Q: What does ωB97M-V/SMD//B3LYP-D4 give for Ga(OH)₂(H₂O)-NH₂(aq) (starting structure, before any attack on the bond at the dash)?
A: The Wiberg index of the scissile Ga–N bond to the leaving group is 0.44, the IAO charge on the central Ga atom is 1.38 e, the IAO charge q(N) of the leaving atom is -0.79 e, the HOMO energy level (E_HOMO) is -10.715 eV and the E_LUMO (possibly a diffuse state) is 0.479 eV.